When the band of the rock of CH3 bonded to C (the higher in wavenumber of 2 such; 3 modes per cell) at the reacting site after the step O-H* + Hf(MeCp)2Me(OMe) → O-Hf(MeCp)2(OMe)* + CH4 on hydroxylated α-Al2O3(0001), with 15.3 bridging OH per nm² (1.4 nm² cell) is calculated with r2SCAN+rVV10 (remark: such values missed their lab check in r2SCAN+rVV10; the product may have lower forms), the lowest harmonic frequency in the band is 1031 cm^-1 and the upper end of the band's harmonic frequency range is 1045 cm^-1.
When the band of the bend of GeH bonded to Ge and two Si (4 modes per cell) at the reacting site before the step H* + H* → H2(g) (at two bonded surface atoms (Ge-H and Ge-H)) on H/Si(110) (1.3 nm² cell) is calculated with r2SCAN+rVV10, the lowest harmonic frequency in the band is 571 cm^-1 and the upper end of the band's harmonic frequency range is 584 cm^-1.
We ran r2SCAN+rVV10 on the band of the rock of CH3 bonded to Si (mixed with the antisymmetric Si-C stretch of CH3 bonded to Si; motion of the slab's own bonds; the 3rd highest in wavenumber of 3 such; 12 modes per cell) on SiO2(101) (α-cristobalite) terminated by 2.4 OH and 2.4 trimethylsilyloxy groups per nm² (1.6 nm² cell) (remark: such values missed their lab check in r2SCAN+rVV10; one of several forms of this termination; less sure, as it couples to atoms that were held) and found that its lowest harmonic frequency in the band is 670 cm^-1 and its upper end of the band's harmonic frequency range is 714 cm^-1.
We ran r2SCAN+rVV10 on the band of the antisymmetric deformation of CH3 bonded to N (mixed with the scissor of CH2 bonded to C and N; antisymmetric deformation of CH3 bonded to C; the higher in wavenumber of 2 such; 7 modes per cell) at the reacting site after the step Hf(NEtMe)4 → Hf(NEtMe)3* + NEtMe* on clean β-Si3N4(0001) surface (1.5 nm² cell) (remark: such values missed their lab check in r2SCAN+rVV10; the product may have lower forms) and found that its lowest harmonic frequency in the band is 1462 cm^-1 and its upper end of the band's harmonic frequency range is 1509 cm^-1.
When the band of the antisymmetric C-H stretch of CH3 bonded to C (2 modes per cell) at the reacting site after the step EtSH → SEt* + H* (EtSH dissociates at a bond to H) on bare Ru(0001) (1.0 nm² cell) is calculated with r2SCAN+rVV10 (remark: such values missed their lab check in r2SCAN+rVV10; the product may have lower forms), the lowest harmonic frequency in the band is 3088 cm^-1 and the upper end of the band's harmonic frequency range is 3094 cm^-1.
We ran r2SCAN+rVV10 on the band of the symmetric Ir-O stretch of O bonded to three Ir (4 modes per cell) on Ir(111), with a quarter layer of O in fcc hollows (2×2) (1.0 nm² cell) (remark: such values missed their lab check in r2SCAN+rVV10) and found that its lowest harmonic frequency in the band is 518 cm^-1 and its upper end of the band's harmonic frequency range is 538 cm^-1.
When the band of the Zn-O stretch of O bonded to two Hf and Zn (mixed with the motion of the slab's own bonds; 2 modes per cell) at the reacting site after the step O-H* + ZnEt2 → O-ZnEt* + C2H6 on hydroxylated m-HfO2(-111) with 2.3 terminal and 2.3 bridging OH groups per nm² (1.3 nm² cell) is calculated with r2SCAN+rVV10 (remark: such values missed their lab check in r2SCAN+rVV10; the product may have lower forms; less sure, as it couples to atoms that were held), the lowest harmonic frequency in the band is 656 cm^-1, the upper end of the band's harmonic frequency range is 687 cm^-1 and the vibrational wavenumber (harmonic, probing field normal to the surface) is 668 cm^-1.
When the band of the wag of SiH2 bonded to two Ge (2 modes per cell) at the reacting site before the step H* + H* → H2(g) (with both atoms from the first of two neighbouring top atoms that aren't dimerised (SiH-H and SiH-H); each site atom also has an outer H) on H-covered Ge(001)-2×1, with its top layer of Si (2.6 nm² cell) is calculated with r2SCAN+rVV10, the lowest harmonic frequency in the band is 648 cm^-1 and the upper end of the band's harmonic frequency range is 660 cm^-1.